Calculated properties

| compound | symmetry | functional | result |
|---|---|---|---|
| orthorhombic Ba3Pt3Zn2 | Cmcm | r2SCAN meta-GGA | unscreened plasma energy of free electrons 2.38 eV; least unscreened plasma energy over polarisations 2.12 eV; lowest plasmon 9.94 eV; sunlight absorbed by an opaque piece 51 %; daylight through a 10 nm film 36 %; width of hyperbolic range 0.00 eV |
| orthorhombic Y3Ag | Immm | r2SCAN meta-GGA | unscreened plasma energy of free electrons 3.07 eV; least unscreened plasma energy over polarisations 2.75 eV; lowest plasmon 11.61 eV; plasmonic quality −ε1/ε2 at 633 nm 0.13; sunlight absorbed by an opaque piece 44 %; daylight through a 10 nm film 31 % |
| hexagonal LaRhZn | P-62m | r2SCAN meta-GGA | unscreened plasma energy of free electrons 3.53 eV; least unscreened plasma energy over polarisations 3.42 eV; lowest plasmon 11.39 eV; plasmonic quality −ε1/ε2 at 633 nm 0.01; sunlight absorbed by an opaque piece 39 %; daylight through a 10 nm film 21 % |
| orthorhombic TiWB | Cmcm | r2SCAN meta-GGA | unscreened plasma energy of free electrons 4.71 eV; least unscreened plasma energy over polarisations 3.02 eV; lowest plasmon 23.33 eV; sunlight absorbed by an opaque piece 44 %; daylight through a 10 nm film 20 %; width of hyperbolic range 0.00 eV |
| tetragonal Ba2NiPt3Sb4 | P-4m2 | r2SCAN meta-GGA | unscreened plasma energy of free electrons 3.98 eV; least unscreened plasma energy over polarisations 2.32 eV; lowest plasmon 12.47 eV; plasmonic quality −ε1/ε2 at 633 nm 0.17; sunlight absorbed by an opaque piece 46 %; daylight through a 10 nm film 41 % |
| Li3Pd | Fm-3m | r2SCAN meta-GGA | unscreened plasma energy of free electrons 5.80 eV; lowest plasmon 7.13 eV; plasmonic quality −ε1/ε2 at 633 nm 1.2; sunlight absorbed by an opaque piece 28 %; daylight through a 10 nm film 43 %; mean interband ε2 from 800 to 2500 nm 23 |
| orthorhombic Mg3Pd3Ga8 | Immm | r2SCAN meta-GGA | unscreened plasma energy of free electrons 5.10 eV; least unscreened plasma energy over polarisations 4.13 eV; lowest plasmon 14.39 eV; plasmonic quality −ε1/ε2 at 633 nm 0.22; sunlight absorbed by an opaque piece 32 %; daylight through a 10 nm film 17 % |
| Ba5SnI4 | I4/m | r²SCAN+rVV10 | unscreened plasma energy of free electrons 2.82 eV; least unscreened plasma energy over polarisations 2.65 eV; lowest plasmon 10.14 eV; sunlight absorbed by an opaque piece 69 %; daylight through a 10 nm film 66 %; width of hyperbolic range 0.00 eV |
| orthorhombic Ca2InGa2 | Cmmm | r2SCAN meta-GGA | unscreened plasma energy of free electrons 5.77 eV; least unscreened plasma energy over polarisations 5.08 eV; lowest plasmon 12.12 eV; plasmonic quality −ε1/ε2 at 633 nm 0.29; sunlight absorbed by an opaque piece 35 %; daylight through a 10 nm film 28 % |
| hexagonal SrY2Si6 | P6/mmm | r2SCAN meta-GGA | unscreened plasma energy of free electrons 5.61 eV; least unscreened plasma energy over polarisations 4.01 eV; lowest plasmon 15.00 eV; plasmonic quality −ε1/ε2 at 633 nm 1.0; sunlight absorbed by an opaque piece 30 %; daylight through a 10 nm film 27 % |
| orthorhombic YPtGa2 | Cmcm | r2SCAN meta-GGA | unscreened plasma energy of free electrons 4.36 eV; least unscreened plasma energy over polarisations 3.85 eV; lowest plasmon 14.32 eV; sunlight absorbed by an opaque piece 45 %; daylight through a 10 nm film 24 %; width of hyperbolic range 0.00 eV |
| monoclinic Y6GeP2S3 | C2/m | r2SCAN meta-GGA | unscreened plasma energy of free electrons 4.31 eV; least unscreened plasma energy over polarisations 4.16 eV; lowest plasmon 16.89 eV; sunlight absorbed by an opaque piece 61 %; daylight through a 10 nm film 57 %; width of hyperbolic range 0.00 eV |
| tetragonal Mn3Co | I4/mmm | r2SCAN meta-GGA | unscreened plasma energy of free electrons 2.98 eV; least unscreened plasma energy over polarisations 2.08 eV; sunlight absorbed by an opaque piece 44 %; daylight through a 10 nm film 17 %; mean interband ε2 from 800 to 2500 nm 29 |
| tetragonal Mg4RhGa | I4/mcm | r2SCAN meta-GGA | unscreened plasma energy of free electrons 5.25 eV; least unscreened plasma energy over polarisations 4.99 eV; lowest plasmon 12.41 eV; plasmonic quality −ε1/ε2 at 633 nm 0.67; sunlight absorbed by an opaque piece 31 %; daylight through a 10 nm film 29 % |
| trigonal Sr2Al7 | P-3m1 | r2SCAN meta-GGA | unscreened plasma energy of free electrons 4.11 eV; least unscreened plasma energy over polarisations 2.86 eV; lowest plasmon 12.97 eV; plasmonic quality −ε1/ε2 at 633 nm 0.33; sunlight absorbed by an opaque piece 32 %; daylight through a 10 nm film 15 % |
| 1T-MnSe2 | P-3m1 | r²SCAN+rVV10 | unscreened plasma energy of free electrons 2.82 eV; lowest plasmon 20.23 eV; sunlight absorbed by an opaque piece 55 %; daylight through a 10 nm film 29 %; width of hyperbolic range 0.00 eV; mean interband ε2 from 800 to 2500 nm 16 |